Calculations on Pt on La's site in cubic La2O3 (space group Ia-3) (on the 24d site with 6 O neighbours at a mean 2.45 Å) with r2SCAN yield a Bader charge on Pt for defect charge state q = +4 of 2.04 e, a Bader charge on Pt for defect charge state q = +3 of 1.93 e, a Bader charge on Pt for defect charge state q = +2 of 1.73 e, a Bader charge on Pt for defect charge state q = +1 of 1.51 e, a Bader charge on Pt for defect charge state q = 0 of 1.06 e and a Bader charge on Pt for defect charge state q = -1 of 0.75 e.

With r2SCAN, we obtain for a platinum-on-tungsten substitution in tungstia (space group P2$_1$/c, no. 14) (remark: this charge state isn't settled) a Bader charge on Pt for defect charge state q = +4 of 2.11 e, a Bader charge on Pt for defect charge state q = +1 of 2.21 e, a Bader charge on Pt for defect charge state q = 0 of 2.16 e, a Bader charge on Pt for defect charge state q = -1 of 2.01 e and a Bader charge on Pt for defect charge state q = -2 of 1.94 e.

With r²SCAN+rVV10, we obtain for Pt on Al's site in In3AlAs4 (space group P-43m) (an ordered alloy) a Bader charge on Pt for defect charge state q = +2 of -0.31 e.